Calculated properties

Task: estimate the r²SCAN result for an Al_Sc center in C-type Sc2O3 (charge state +1, C1 symmetry).
Answer: bond length Al-O (the shortest at the defect) 1.821 Å and net spin moment 1 μB

Q: What does r2SCAN+rVV10 give for an Al atom (bonded to O and 2 C, and to 2 Ni of the surface) of intact adsorbed AlMe2(OiPr) on bare NiSi(010), in the setting Pnma, whose b is the shortest axis (coverage 0.44 per nm²) (remark: the thin slab distorts; the surface is metastable, as it has a lower form; at best metastable, as a reacted form is lower)?
A: The bond length Al-O is 1.90 Å, the shortest bond length Al-C is 1.95 Å, the longest bond length Al-C is 2.02 Å, the shortest bond length Al-Ni (to the surface) is 2.40 Å, the longest bond length Al-Ni (to the surface) is 2.60 Å and the height above the adsorbate-free surface's top heavy atom is 2.0 Å.